Computed values

Compound  Case  Functional  Remark  Thermodynamic charge transition level ε(-1/-2) referenced to the In₀.₅Ga₀.₅As valence band maximum [eV]  Trap depth below the In₀.₅Ga₀.₅As conduction band edge, -1/-2 transition [eV]  -1/-2 CTL referenced to the VBM of amorphous Al₂O₃ [eV]  Separation between the amorphous Al₂O₃ conduction-band edge and the -1/-2 trap level, E_C − E_t [eV]
V_As close to the interface of Al₂O₃ and As-terminated In₀.₅Ga₀.₅As(001)  In₀.₅Ga₀.₅As side of interface 1 (upper As-terminated (001) face, against Al₂O₃), 3.8 Å deep, coordinated by 2 Ga + 2 In  HSE06  one site in one model; one charge is only metastable; includes a wider rearrangement of the stack; not converged with the cell's size; this method missed its lab check  0.78  -0.26  4.85  0.59